First-principles data

Ge-I, As-In pair (As_Ge–In_Ge) by HSE06 hybrid DFT (remark: shallow levels aren't counted) → charge state with the lowest formation energy at every EF in the gap 0 e
beta-Ga2O3, Sn-on-Ga substitution by HSE06 hybrid DFT (remark: shallow levels aren't counted) → charge state with the lowest formation energy at every EF in the gap 1 e
diamond cubic Si, Al-P pair (Al_Si–P_Si) by HSE06 hybrid DFT (remark: shallow levels aren't counted) → charge state with the lowest formation energy at every EF in the gap 0 e
zinc-blende InP, C-on-P substitution by HSE06 hybrid DFT (remark: shallow levels aren't counted) → charge state with the lowest formation energy at every EF in the gap -1 e
zinc-blende GaAs (space group F-43m), As on Ga's site next to N on As's site by HSE06 hybrid DFT (remark: shallow levels aren't counted) → charge state with the lowest formation energy at every EF in the gap 0 e
4H-CSi, Ge-P pair (Ge_Si–P_C) by HSE06 hybrid DFT (remark: shallow levels aren't counted) → charge state with the lowest formation energy at every EF in the gap 1 e
CuAu-I ordered In0.5Ga0.5As (space group P-4m2), S-Zn pair (S_As–Zn_Ga), ordered alloy structure by HSE06 hybrid DFT (remark: shallow levels aren't counted) → charge state with the lowest formation energy at every EF in the gap 0 e
zinc-blende Si0.5Ge0.5 (space group F-43m), B-B pair (B_Ge–B_Si), ordered alloy structure by HSE06 hybrid DFT (remark: shallow levels aren't counted) → charge state with the lowest formation energy at every EF in the gap -2 e